First-principles data

At the r²SCAN+rVV10 level, a (100) slab of cubic magnesium rhodium antimonide (MgRhSb) in F4̄3m, cubic shows an E_surf of 1.41 J m⁻². According to r²SCAN, the (2-1-12) surface of Ni6V2O9 in P-31c has an E_surf of 1.28 J m⁻². At the r²SCAN level, the (100) surface of Y2CrB6 in Pbam shows an E_surf of 2.76 J m⁻². At the r²SCAN level, a (201̄) slab of monoclinic BaC₂K₄N₄O in C2/m, monoclinic shows an E_surf of 0.27 J m⁻². At the r²SCAN level, a (001) slab of orthorhombic Cs₂BaAu₄ intermetallic in Immm, orthorhombic shows an E_surf of 0.06 J m⁻². According to r²SCAN, a (001) slab of tetragonal ordered Sn₀.₁Ge₀.₄Si₀.₅ in I4̄, tetragonal (remark: may be polar) has an E_surf of 1.33 J m⁻². According to r²SCAN, a (031) slab of orthorhombic titanium tungsten carbide (TiW₄C₅) in Amm2, orthorhombic has an E_surf of 3.24 J m⁻². According to r²SCAN, a (112̄0) slab of trigonal Pt₂Ga₃ intermetallic in P3̄m1, trigonal has an E_surf of 1.07 J m⁻². According to r²SCAN+rVV10, a (103) slab of tetragonal CdFPSr in P4/nmm, tetragonal has an E_surf of 0.86 J m⁻². According to r²SCAN, a (123̄2) slab of rhombohedral thulium rhodium germanide (Tm₂Rh₃Ge) in R3̄m, rhombohedral has an E_surf of 1.73 J m⁻². At the r²SCAN level, a (001) slab of tetragonal CaMnPt₆Al₂ intermetallic in I4/mmm, tetragonal shows an E_surf of 1.34 J m⁻². According to r²SCAN+rVV10, the (001) surface of BaLu4Sn4Se in Pmmn has an E_surf of 0.43 J m⁻². At the r²SCAN level, a (101̄2) slab of hexagonal titanium phosphide (Ti₂P₃) in P6₃/mmc, hexagonal shows an E_surf of 1.09 J m⁻². At the r²SCAN level, a (001) slab of triclinic Ba₂Ca₃N₆Si₂ in P1̄, triclinic shows an E_surf of 0.72 J m⁻². At the r²SCAN level, a (111) slab of cubic lanthanum aluminum oxide (La₂Al₂O) in Fd3̄m, cubic shows an E_surf of 0.94 J m⁻². At the r²SCAN level, a (021) slab of orthorhombic CN₄Ta₅ in Amm2, orthorhombic shows an E_surf of 3.10 J m⁻². At the r²SCAN level, a (102) slab of orthorhombic AgCd₂S₂Se₂Tl in Fmm2, orthorhombic shows an E_surf of 0.38 J m⁻². According to r²SCAN, a (011) slab of monoclinic vanadium manganese silicide (V₃Mn₅Si₁₆) in P2₁/m, monoclinic has an E_surf of 1.98 J m⁻². At the r²SCAN level, a (011) slab of orthorhombic Ba₄Cu₅Nd₂O₁₄Ta in Pmm2, orthorhombic shows an E_surf of 1.04 J m⁻². At the r²SCAN level, a (311) slab of monoclinic Fe₈Ga intermetallic in C2/m, monoclinic shows an E_surf of 2.33 J m⁻². At the r²SCAN level, the (110) surface of Pt2Sc2O7 in Imma (remark: may be polar) shows an E_surf of 1.47 J m⁻². At the r²SCAN level, a (201̄) slab of monoclinic thallium strontium oxide (Tl₁₀Sr₉O₁₄) in C2/m, monoclinic shows an E_surf of 0.08 J m⁻². At the r²SCAN level, the (10-11) surface of Ag3HgAl2 in P-6m2 shows an E_surf of 0.73 J m⁻². At the r²SCAN level, a (100) slab of tetragonal Ag₈Ca₃O₄₈PdV₁₆ in P4, tetragonal shows an E_surf of 0.68 J m⁻². According to r²SCAN, a (211) slab of orthorhombic NiCuZn₂ intermetallic in Pmmn, orthorhombic (no spin) has an E_surf of 1.52 J m⁻². At the r²SCAN level, the (11-1) surface of Li2FeO2 in C2/m shows an E_surf of 0.57 J m⁻². At the r²SCAN level, the (11-1) surface of Rb4Li4Cu2Ga2Se5S3 in C2 shows an E_surf of 0.38 J m⁻². According to r²SCAN+rVV10, the (001) surface of PdPtSb2Se2 in Pca21 has an E_surf of 0.62 J m⁻². At the r²SCAN level, a (331) slab of half-Heusler CoNbSn (no spin) (remark: may be polar) shows an E_surf of 2.37 J m⁻². At the r²SCAN level, the (0001) surface of Re2Pd3 in R-3m shows an E_surf of 1.40 J m⁻². According to r²SCAN, a (102) slab of tetragonal AlBeInP₄Si in I4̄, tetragonal has an E_surf of 0.99 J m⁻². At the r²SCAN+rVV10 level, a (010) slab of orthorhombic lead platinum tin oxide (Pb₂PtSn₃O₁₂) in Cmmm, orthorhombic shows an E_surf of 1.36 J m⁻².